| Crystal | Method | Remark | Result |
|---|---|---|---|
| Nb (110)/monolayer Sb2Te3 | r²SCAN+rVV10 with HSE06 band edges | the sheet didn't stay whole; this method failed a lab check: a barrier's change between two contacts, against spectra | Ec − EF at the interface 0.0276 eV; EF − Ev at the interface 0.706 eV |
| RuAl(110) on ZrO2(−111) (baddeleyite structure) | r²SCAN+rVV10 with HSE06 band edges | - | Ec − EF at the interface 1.54 eV |
| Ta (110)/ZrO2 (110) (polar orthorhombic hafnia structure) interface | r²SCAN+rVV10 with HSE06 band edges | - | Ec − EF at the interface 1.35 eV |
| Rh(001) on LaAlO3(10−10) (rhombohedral perovskite structure) | r²SCAN+rVV10 with HSE06 band edges | - | Ec − EF at the interface 2.21 eV |
| cubic LaB6 (111) contact on β-TeO3 (0001), fit 2 | r²SCAN+rVV10 with HSE06 band edges | this method failed a lab check: a barrier's change between two metals on one substrate | Ec − EF at the interface 0.216 eV; EF − Ev at the interface 2.93 eV |
| TaN (10-11) [P-6m2] contact on rhombohedral LaCuO2 (01-12) | r²SCAN+rVV10 with HSE06 band edges | this method failed a lab check: a barrier's change between two metals on one substrate | Ec − EF at the interface 0.693 eV; EF − Ev at the interface 3.12 eV |
| cubic Ni3Ge (110) contact on cubic RbMnF3 (110) | r²SCAN+rVV10 with HSE06 band edges | this method failed a lab check: a barrier's change between two metals on one substrate | Ec − EF at the interface 2.85 eV; EF − Ev at the interface 2.63 eV |
| Fm-3m Ag(100) on Fm-3m SrSe(100) | r²SCAN+rVV10 with HSE06 band edges | this method failed a lab check: a barrier's change between two metals on one substrate | Ec − EF at the interface 0.953 eV; EF − Ev at the interface 1.99 eV |